DFT results

compound & space group & theory & optical permittivity ε$_{opt}$ & index of refraction & optical birefringence & sub-gap reflectivity R & α$_{e}$ [Å³ per formula unit] \\
\hline
LiLa2SbO6 & P21/c & hybrid DFT (HSE06) & 3.93 & 1.98 & 0.033 & 0.109 & 15.2 \\